PET-OMat-S (machine-learned potential) predicts that Ag3NbS3Se (space group R3m) has a bulk modulus B0 of 24 GPa.
PBEsol gives Ca3Cu2Hg2P4 (space group P-3m1, #164) a bulk modulus B0 of 70 GPa.